Calculated properties

HSE06 hybrid DFT predicts that Ca3Zn2Si4 [C2/m] has a calculated energy band gap of 0.00 eV.
PBE0 predicts that KAg2VO4 [I-42m] has a calculated energy band gap of 3.49 eV.